Simulation summary

Task: estimate the r²SCAN+SOC result for cubic Ca3Ag8 (Im-3m) (DFT-r2SCAN optimised crystal structure).
Answer: ρλ at constant λ 20.8 ×10⁻¹⁶ Ω m²

Q: What does RPBE//rev-vdW-DF2 give for CH2CC(ads) → CH2C(ads) + C(ads) on Ru(0001)?
A: The activation barrier relative to the adsorbed reactant is 1.03 eV.

Task: estimate the HSE06 hybrid DFT result for Cu at the Si position (Cu_Si) in zinc-blende SiGe (an ordered alloy, charge -2, spin 1/2, about Cs symmetry, nucleus: Cu with 4 Ge at 2.32 to 2.36 Å, part of the defect, 2.36 Å from the atom with the most spin) (remark: transition-metal guests' couplings missed their lab check; the orbital term is left out, and may be large).
Answer: dipolar ⁶³Cu hyperfine coupling A_dip (A∥ = A_iso + 2A_dip) 58.3 MHz

Task: estimate the r²SCAN on r²SCAN+rVV10 geometries result for a Cl atom (in AlCl2; bonded to Al; accepting 2 H bonds from O) of the adsorbed product of the step O-H* + AlCl3 → O-AlCl2* + HCl on amorphous SiO2 surface at a coverage of 4.1 OH per nm² (θ = 0.69 nm⁻²) (remark: one small patch, and a learned potential made the glass; the surface is metastable, as it has a lower form; the product may have lower forms).
Answer: Bader charge on Cl in the ground state -0.79 e, Bader charge on Cl in the core-hole state, including the charge of the hole 0.03 e and Bader electrons gained by the adsorbate upon core-hole creation (overestimates the charge transfer) 0.12

Q: What does PBE0-D3(BJ)//ωB97X-D3(BJ) give for the metathesis reaction In(CH3)3 + BCl3 → In(CH3)2Cl + BCl2CH3 in the gas phase (remark: not checked against measurements)?
A: The heat of reaction ΔH at 298 K is -104.6 kJ mol⁻¹.

Q: What does harmonic transition-state theory on RPBE//rev-vdW-DF2 give for the reaction CHCHCHC* → CHCHC* + CH* on Al/Sc-terminated Al3Sc(111) (remark: a much lower path may exist)?
A: The base-10 logarithm of the forward reaction rate constant in s⁻¹ at 200 °C is -2.4, the base-10 logarithm of the forward reaction rate constant in s⁻¹ at 300 °C is 0.4, the base-10 logarithm of the forward reaction rate constant in s⁻¹ at 400 °C is 2.3 and the log10(k_rev/s⁻¹) at 300 °C, per site at unit coverages is 5.5.

Q: What does DD-PBE0 on HSE06 geometries give for Ni on In's site in bixbyite In2O3 (Ia-3) (charge -1, spin 1, on the In site with 6 O at a mean 2.18 Å, about S6 symmetry, nucleus: In with 6 O at 2.15 to 2.23 Å, 3.3 Å from the atom with the most spin, mean of 6 alike)?
A: The ¹¹⁵In nuclear quadrupole coupling constant is -99.6 MHz and the Voronoi spin population of the atom is 0.000 electrons.

Q: What does r²SCAN+rVV10 give for TiO2:La (rutile, 2 La_Ti + 1 V_O in 8 f.u.) (stress-free P1 cell, most stable atomic arrangement found, axes from the ideal rutile unit cell (a ≤ b)) (remark: this method missed its lab check; the rutile cell is probably only metastable; the rutile cell is partly reconstructed; undoped rutile TiO2 comes out much too soft)?
A: The soft-mode frequency along the a axis is 182 cm-1, the soft-mode wavenumber along b is 315 cm-1, the soft-mode frequency along the c axis is 208 cm-1, the soft-mode share of the a-axis lattice permittivity is 0.14, the relative contribution of the soft mode to the lattice dielectric constant along b is 0.11 and the fraction of the c-axis ionic permittivity due to the soft mode is 0.11.

Q: What does RPBE//rev-vdW-DF2 give for the elementary step Al(C2H5)Cl* → AlCl* + C2H5* on θ-CuAl2(001) with Al termination (remark: this method puts whole depositions too far uphill)?
A: The reaction energy E_rxn, non-interacting separate adsorbates is 0.36 eV.

Q: What does RPBE ΔSCF on r²SCAN+rVV10 geometries give for a C atom (in C4F3; bonded to 2 F and C) of reacted hexafluorobutadiene (split into 3 × F (on Al and Ru) and C4F3 (on Al and Ru)) on bare RuAl(110) surface (θ = 1.00 nm⁻²) (remark: its lab check passed, but had no case like this; other products may be lower)?
A: The C 1s core-level binding energy relative to EF (calibrated against one experimental peak) is 287.89 eV.

Task: estimate the r²SCAN-D4//ωB97X-D3(BJ) result for gas-phase ion-pair production with cation rearrangement (e⁻ + AuBr3 → AuBr2⁺ + Br⁻ + e⁻) (remark: not checked against measurements; a ground state's spin is unsure).
Answer: thermochemical threshold at 0 K 8.39 eV

Task: estimate the r2SCAN meta-GGA result for an O atom (neighbours Ga at 1.91 Å (which has 4 O), Zn at 1.98 Å (4 O), Zn at 2.06 Å (4 O), In at 2.27 Å (5 O); 2.33 Å from the defect) at an O vacancy (charge +2; the missing O was bonded to 1 Ga and 2 Zn; nearest metals Zn at 2.2 Å, Ga at 2.3 Å, Zn at 2.5 Å, Zn at 3.1 Å and Ga at 3.7 Å) in amorphous InGaZnO4 with a low mass density of 5.53 g cm⁻³ (remark: such values missed their lab check; a learned potential made the glass; the sign means little, as η is near 1).
Answer: ¹⁷O quadrupolar coupling constant C_Q 1.73 MHz and EFG asymmetry parameter η 0.92

Task: estimate the r2SCAN meta-GGA result for an O atom (bonded to 2 In and 2 Zn; 3.31 Å from the defect) at an O vacancy (charge +2; the missing O was bonded to 1 In and 3 Zn; nearest metals Zn at 2.0 Å, Zn at 2.2 Å, Zn at 2.5 Å, In at 2.6 Å and Zn at 3.4 Å) in amorphous indium zinc oxide with an atomic In:Zn ratio of 1:1 (remark: such values missed their lab check; a learned potential made the glass).
Answer: ¹⁷O quadrupolar coupling constant C_Q -2.50 MHz and EFG asymmetry parameter η 0.40

Task: estimate the r²SCAN+rVV10 result for Ca-substituted polar orthorhombic HfO2 with Ca on 3.12% of cation sites and 1.56% of the O sites vacant to compensate it (epitaxially strained to the (001) plane of the polar phase at +1% biaxial strain, in its own lowest-energy orientation, single Hf31CaO63 SQS).
Answer: ECN(Ca) 5.9, mean bond distance of Ca to its bonded neighbours 2.299 Å, ECN(Hf) 6.6, mean bond distance of Hf to its bonded neighbours 2.131 Å, ECN(O) 3.4 and mean bond distance of O to its bonded neighbours 2.133 Å

Q: What does r2SCAN meta-GGA give for tetragonal MoSi2 (I4/mmm) (C11b phase, strained along the (001) normal, no lateral cell relaxation) (remark: past the first instability in r2SCAN)?
A: The length of the most stretched Mo–Si bond at 12% tensile strain is 2.998 Å, the length of the most stretched Mo–Si bond at 15% tensile strain is 3.109 Å, the length of the most stretched Mo–Si bond at 18% tensile strain is 3.225 Å and the length of the most stretched Mo–Si bond at 21% tensile strain is 3.348 Å.

Task: estimate the HSE06 on r²SCAN geometries result for a Ga atom (bonded to 4 O at 1.83 to 1.88 Å) in amorphous InGaZnO_x (In/Ga/Zn molar ratio 1/1/4) (non-defective cell, melt-quench realization 1) (remark: such values missed their lab check; a learned potential made the glass).
Answer: C_Q (e²qQ/h) of ⁷¹Ga 13.6 MHz

Q: What does harmonic transition-state theory on rev-vdW-DF2 give for the surface reaction CH3CH2CH2C_ads → CH3CH2CHC_ads + H_ads on single-crystal Ni(111) (remark: this method missed its lab check on barriers)?
A: The base-10 logarithm of the forward reaction rate constant in s⁻¹ at 200 °C is 6.1, the base-10 logarithm of the forward reaction rate constant in s⁻¹ at 300 °C is 7.3, the base-10 logarithm of the forward reaction rate constant in s⁻¹ at 400 °C is 8.2 and the log10(k_rev/s⁻¹) at 300 °C, per site at unit coverages is 6.9.

Task: estimate the LAK on r²SCAN geometries result for ZnO (space group P6_3mc) doped with 8.8×10²⁰ cm⁻³ of Ga replacing 2.08% of the Zn atoms (neutral dopants on a regular lattice, r2SCAN cell of the dopant-free crystal, SOC off) (remark: not checked against measurements).
Answer: electron Fermi energy (EF − Ec) with the donors replaced by host atoms and their electrons compensated by jellium 1.026 eV

Q: What does PBEsol ΔSCF on r²SCAN+rVV10 geometries give for an O atom (in ClMoO2; bonded to Mo, and to Zn of the surface) of the adsorbed product of the step MoO2Cl2 → MoO2Cl* + Cl* on clean wz-ZnO(10-10) surface (θ = 0.75 nm⁻²) (remark: its lab check passed, but had no case like this; the product may have lower forms; less sure, as electrons probably drifted into a level that the hole pulls down)?
A: The O 1s binding energy (referenced to the vacuum level of the adsorbate-free surface, calibrated to one measured line) is 536.16 eV and the oxygen 1s core-electron binding energy shift (ΔCEBE) from the same level in the substrate is 0.55 eV.

Task: estimate the HSE06 on r²SCAN geometries result for an O atom (bonded to 1 In and 2 Ga; 1.57 Å from the defect) at interstitial H (charge +1; as a hydroxyl; nearest metals Ga at 2.5 Å, Ga at 2.5 Å, In at 2.6 Å, Ga at 2.9 Å and Ga at 3.3 Å) in amorphous InGaZnO_x (In/Ga/Zn molar ratio 1/2/1) (remark: such values missed their lab check; a learned potential made the glass; the sign means little, as η is near 1).
Answer: ¹⁷O quadrupolar coupling constant C_Q 3.06 MHz

Task: estimate the DFT (PBEsol) result for the band of the Si-H stretch of SiH bonded to three Si (one mode per cell) at the reacting site after the step NH3(g) → NH2* + H* (at two bonded surface atoms (bare Si and bare Si)) on otherwise H-covered Si(110) (1.3 nm² cell) (remark: not checked against measurements; the product may have lower forms).
Answer: surface-normal component of the infrared intensity per cell 7.1 km/mol

Q: What does harmonic transition-state theory on RPBE//rev-vdW-DF2 give for the reaction CH3C(C)CH* → CH3CC* + CH* on Al-terminated Al3Ti(110)?
A: The base-10 logarithm of the forward reaction rate constant in s⁻¹ at 200 °C is -3.7, the base-10 logarithm of the forward reaction rate constant in s⁻¹ at 300 °C is -0.8, the base-10 logarithm of the forward reaction rate constant in s⁻¹ at 400 °C is 1.2 and the log10(k_rev/s⁻¹) at 300 °C, per site at unit coverages is 6.6.

Task: estimate the optB88-vdW//rev-vdW-DF2 result for Al(N(CH3)2)2 → Al(N(CH3)2) + N(CH3)2 (all species adsorbed, IrAl(110), Al/Ir termination) (remark: this method puts whole depositions too far uphill).
Answer: reaction energy E_rxn, non-interacting separate adsorbates 0.66 eV

Task: estimate the HSE06 hybrid DFT result for K at the Si position (K_Si) in 4H-SiC (at the 2a Wyckoff position, CN = 4 (C), d_avg = 1.88 Å, Δμi = 0 for all exchanged species, referenced to the pure elements) (remark: not checked against measurements).
Answer: defect formation energy ΔHD,q (q = -3, EF = EV) 16.17 eV